Crystal	Symmetry	System	Theory	Unit-cell parameter c [Å]	Crystallographic density Dx [g/cm^3]	Average nearest-neighbor distance [Å]	Smallest first-neighbour distance of zirconium [Å]	First-shell Zr bond distance (max.) [Å]	Strain averaged over the two transverse directions [%]
lead barium zirconium oxide PbBaZr2O6	No. 123	[100] axis strained uniaxially by +1%	r2SCAN	8.347	7.022	2.261	2.065	2.113	-0.219